{"compound": "ordered ScInTe0.75Se1.25", "space_group": "Cm", "method": "DFT (PBEsol)", "V/N [A^3/atom]": 26.2}
{"compound": "Al7CuY2", "space_group": "P4mm", "system": "point defect Al(Y)⁰ (next to 16 Al), 30 atoms per supercell", "method": "hybrid DFT (HSE06)", "N(E) within ~0.4 eV of EF [states/eV per atom]": 0.287}
{"compound": "Sr2B2S5", "space_group": "P1", "system": "point defect P(S) (site 5 of 5), 1 out of 20", "method": "DFT (r2SCAN)", "total magnetic moment per cell [μB]": 1, "maximum local spin moment [μB]": 0.256}
{"compound": "PtNi2CuAl4", "space_group": "P4mm", "system": "(110) surface, 6.2 Å film", "method": "DFT (PBEsol)", "calculated band gap [eV]": 0.00}
{"compound": "NiMoB2", "system": "(001) film, thickness: approx. 13 Å, indexing: ordered cell, substitution: Pt for outermost Ni", "method": "DFT (PBEsol)", "average nearest-neighbour interatomic distance [Å]": 1.980, "thickness between the outermost atoms [Å]": 12.86, "distance from a substituted site to the nearest host atom in the film [Å]": 2.131}
{"compound": "PrNaS2", "space_group": "R-3m", "system": "(11-20) face, t_film = 4.1 Å", "method": "DFT (PBEsol)", "EA [eV]": 3.49}
{"compound": "chalcopyrite AlCuS2", "system": "point defect Pd(Al), 1 out of 8", "method": "DFT-LDA", "remark": "doubtful: the moment doesn't fit the electron count, so bands are partly filled on this k-mesh", "total magnetic moment per cell [μB]": 1.33, "maximum local spin moment [μB]": 0.355}
{"compound": "SnNi7", "space_group": "Fm-3m", "system": "point defect Ni(Sn)⁰, 32 atoms per supercell", "method": "DFT-LDA", "N(E) within ~0.4 eV of EF [states/eV per atom]": 1.582, "DOS spin polarization near EF [%]": -34.56, "total magnetic moment per cell [μB]": 10.23, "maximum local spin moment [μB]": 0.480}